* the aqueous cleavage of the Si-O bond of Si(CH3)3-OSi(OH)3 (a cluster model of a silylated oxide or low-k film) by F⁻, 3 further explicit waters, etchant at 1 mol/L, associative path: PBE0-D3(BJ)/SMD//B3LYP-D4 (remark: this method missed its lab check; the change with temperature is unreliable) log10 k (Eyring, per bond, k in s⁻¹, 80 °C, 1 M etchant) -3.5